First-principles data

HISS run on monoclinic CoAu₅InSn in Pm (remark: doubtful: it includes the strain energy of another functional's geometry) finished: enthalpy of mixing ΔH_mix from the Pm end members CoAu₅In₂ and CoAu₅Sn₂ = -26.80 meV per atom
HSE06 run on Co2Au10In3Sn in Cm (remark: doubtful: it includes the strain energy of another functional's geometry) finished: enthalpy of mixing ΔH_mix from the Pm end members CoAu₅In₂ and CoAu₅Sn₂ = -10.06 meV per atom